DFT results

Crystal	Space group	Case	Theory	Remark	Result
Cd3S2Se	Imm2, orthorhombic	neutral S on the Se site, pure-element reservoirs, 30-atom supercell	DFT (PBEsol)	-	defect formation enthalpy ΔHf -0.12 eV
TiNbO4(010) surface	Pnc2, orthorhombic	d_slab = 9.3 Å	DFT (r2SCAN)	-	E_vac − E_CBM 4.55 eV
carborundum	Imm2, orthorhombic	substitutional Ga on the Si site (site 2 of 3), substitution level 1/15	DFT (PBE)	-	ΔE_sub 0.95 eV
TaVO5(010) surface	P2_1/m, monoclinic	d_slab = 9.3 Å	DFT (PBEsol)	-	E_vac − E_CBM 5.22 eV
Ga3PAs2(100) surface	Imm2, orthorhombic	d_slab = 7.9 Å	DFT (r2SCAN)	-	surface formation energy 0.77 J/m2
GaAlO3(11-20) surface	R3m, rhombohedral	d_slab = 10.8 Å	TPSS	-	E_vac − E_CBM 4.32 eV
ScInSi2O7	C2, monoclinic	neutral interstitial Li, pure-element reservoirs, 33-atom supercell	PET-OMat-S (machine-learned potential)	-	defect formation enthalpy ΔHf -0.48 eV
Mn2GaAl(110) surface	Pmmm, orthorhombic	d_slab = 8.7 Å	DFT (PBE)	-	surface formation energy 1.52 J/m2
In2BiF	P4/nmm, tetragonal	substitutional Se on the Bi site, Se doping level: 25%	PBE+D3	doubtful	D(E) averaged from about 0.4 eV below to about 0.4 eV above EF 0.270 states/eV per atom
In4N3As	Cm, monoclinic	-	DFT (PBE)	-	calculated band gap 0.00 eV
Ti2CO	R-3m	(11-20) surface, 9.0 Å film	PBE+U	-	D(E) averaged from about 0.2 eV below to about 0.2 eV above EF 0.358 states/eV per atom
GeSi2C2Sn	P3m1	Ga substituting for Ge, 1 in 4	PBE+D3(BJ)	-	D(E) averaged from about 0.4 eV below to about 0.4 eV above EF 0.124 states/eV per atom
orthorhombic GeS	Pnma	P substituting for S, 1 in 16	rev-vdW-DF2	-	ΔE_sub 1.67 eV
MgZn5O6	P3m1	neutral O vacancy (site 1 of 6), 36-atom cell, from the pure elements	DFT (PBE)	-	defect formation enthalpy ΔHf 3.69 eV
MgAg2	-	(001) surface slab, ~10 Å slab cut parallel to {0001} of the hexagonal parent structure, with Sn occupying the outermost Ag sites	r²SCAN+D3(BJ)	-	work function φ 3.85 eV
AuCuIn8	C222	-	PET-MAD-S 1.6 (machine-learned potential)	-	average volume per atom 23.8 Å³/atom
CsI	Fm-3m	(001) surface, 15.3 Å film	DFT (PBE)	doubtful: it includes the strain energy of another functional's geometry	surface formation energy 0.06 J/m2
ZrTi3Te4P2	-	neutral P vacancy (next to 4 Ti and 2 Zr) in a sheet, 20-atom supercell	DFT (LDA)	-	work function φ 5.14 eV
CoNiSi2(010) surface	Pmc2_1, orthorhombic	d_slab = 11.5 Å	rev-vdW-DF2	doubtful: it includes the strain energy of another functional's geometry	surface formation energy 3.27 J/m2
tin monocarbide	P6_3mc, hexagonal	-	r²SCANh	-	calculated widest gap in the density of states around EF 1.603 eV; calculated ε(lowest unoccupied) − ε(highest occupied) 1.603 eV
antimony(III) selenide	Pnma, orthorhombic	nanosheet, 1L	PBE+D3(BJ)	doubtful	hole eff. mass (directional harmonic avg.) 0.540 m_e
CsRbSnCl6	F-43m, cubic	-	DFT (PBEsol)	-	formation energy -1.57 eV/atom
AlB2-type molybdenum diboride(10-11) surface	-	d_slab = 4.1 Å	DFT (r2SCAN)	-	work function φ 4.86 eV
ZrTaC2	P4/mmm, tetragonal	substitutional Mo on the Ta site, -1.6% biaxial strain in the (001) plane, 1/8 doping	DFT (PBE)	-	ΔE_sub 1.56 eV
CuPt-ordered AlGaAs2	R3m	(11-20) surface, 10.0 Å film	HSE06@PBE	-	E_vac − E_CBM 4.14 eV
Nb2AlC MAX phase(10-10) surface	P6_3/mmc, hexagonal	d_slab = 8.1 Å	DFT (PBE)	-	average distance from each atom to its closest neighbor 2.297 Å; geometric slab thickness excluding atomic radii 6.945 Å; shortest interatomic distance d_min 2.138 Å
In5Sb4Bi(100) surface	Imm2, orthorhombic	d_slab = 7.0 Å	DFT (PBEsol)	-	surface formation energy 0.44 J/m2
WMoN2(100) surface	Imm2, orthorhombic	d_slab = 4.3 Å	rev-vdW-DF2	-	work function φ 4.53 eV
WMoSi4	I41/amd	(001) surface, 3.9 Å film	DFT (PBE)	-	D(E) averaged from about 0.2 eV below to about 0.2 eV above EF 1.103 states/eV per atom
VS2	P-3m1	Sb substituting for S, 12.5% Sb	PBE+D3(BJ)	-	lattice parameter along the a axis 3.166 Å; lattice parameter c 5.651 Å; average bond length at the dopant site (3 nearest neighbors) 2.745 Å; ΔV_atom/V_atom 2.537 %
6H-zinc(II) sulfide	P6_3mc, hexagonal	neutral Zn vacancy (site 3 of 3), 36-atom supercell, Zn-rich conditions	SevenNet-0 (machine-learned potential)	-	defect formation enthalpy ΔHf 3.44 eV
α-Bi2O3	P21/c	(010) surface, 8.1 Å film	DFT (LDA)	-	E_vac − E_VBM 5.05 eV